Calculated properties

formula & symmetry & theory & remark & formation energy [eV per atom] \\
\hline
Co3Fe9La2P7 & P-6 & GGA-PBE & - & -0.65 \\
Nb2S5 & P2/m & DFT-LDA & doubtful: it includes the strain energy of another functional's geometry & -0.70 \\
Al3Ta4C6 & P63/mmc & GGA-PBE & doubtful: it includes the strain energy of another functional's geometry & -0.38 \\
GaIn3NAs3 & R3m & GGA-PBE & - & 0.08 \\